{"formula": "Mo2WS6", "sg": "Cm, #8", "case": "ε_[010] = -1.5%, uniaxial", "xc": "GFN1-xTB (tight binding)", "remark": "doubtful: it relaxed to a cell whose proportions differ from the given one's by over 8%", "E_strained − E_unstrained [meV/atom]": 1.984, "σ (uniaxial, tension positive) [GPa]": -2.505}
{"formula": "Heusler AlPt2Mn", "sg": "Fm-3m, #225", "case": "cell parameters taken from MnAu2Al", "xc": "DFT-LDA", "DOS within ~0.2 eV of EF [states/eV per atom]": 0.522, "mean Fermi speed [10⁵ m/s]": 6.434, "degree of spin polarisation around EF [%]": -17.66, "largest single-site spin moment (m_max) [μB]": 3.771}
{"formula": "Zr5Si3", "sg": "I4/mcm, #140", "measured": "Zr5Si3 (P63/mcm): density 6.04 g/cm³ (X-ray)", "xc": "DFT (PBE)", "crystallographic density Dx [g cm⁻³]": 5.854, "avg. NN distance rNN [angstrom]": 2.715, "lattice constant a [angstrom]": 7.005, "c lattice constant [angstrom]": 12.50, "avg. 1NN shell distance (Zr site) [angstrom]": 3.046}
{"formula": "In2AsP", "sg": "P-4m2, #115", "case": "under biaxial strain of -2.4% in the (001) plane", "xc": "HSEsol+SOC", "calculated minimum direct band gap [eV]": 0.745}
{"formula": "SiGe", "sg": "Cc, #9", "case": "(010) plane strained biaxially by -3%, remaining dimensions unchanged", "xc": "CHGNet 0.3.0 (machine-learned potential)", "E_strained − E_unstrained [meV/atom]": 20.30, "average of the two in-plane principal stresses (tension taken as positive) [GPa]": -5.581}
{"formula": "GaGeSiO6", "sg": "P2, #3", "xc": "MACE-MPA-0 (machine-learned potential)", "cell volume per atom [Å³/atom]": 17}
{"formula": "Al2MgS2Se2", "sg": "I41md, #109", "case": "under biaxial strain of +1.2% in the (001) plane", "xc": "PET-OMAD-S (machine-learned potential)", "E_strained − E_unstrained [meV/atom]": 1.287, "average of the two in-plane principal stresses (tension taken as positive) [GPa]": 0.779}
{"formula": "zinc-blende silicon carbide", "measured": "band gap 2.2 eV (3C, 298 K)", "xc": "PBE0", "calculated energy gap [eV]": 3.0}
{"formula": "AlGaIn2Sb4", "sg": "Fmm2, #42", "case": "under biaxial strain of -0.75% in the (001) plane", "xc": "MACE-MPA-0+D3(BJ) (machine-learned potential)", "E_strained − E_unstrained [meV/atom]": 0.609, "average of the two in-plane principal stresses (tension taken as positive) [GPa]": -0.414}
{"formula": "hcp ruthenium", "sg": "P63/mmc, #194", "case": "under biaxial strain of +1.5% in the (10-10) plane", "xc": "EAM (force field)", "remark": "without LO-TO splitting", "ω_max(Γ) [cm⁻¹]": 344}
{"formula": "orthorhombic germanium selenide", "measured": "formation enthalpy -50.3 kJ/mol (298.15 K, fluorine combustion calorimetry)", "xc": "PBE+D2", "remark": "doubtful: it includes the strain energy of another functional's geometry", "ΔEf [eV/atom]": -0.3}
{"formula": "Al2GaBAs4", "sg": "Cm, #8", "case": "ε_[100] = +1.6%, uniaxial", "xc": "DFT (r2SCAN)", "cell volume per atom [Å³/atom]": 21}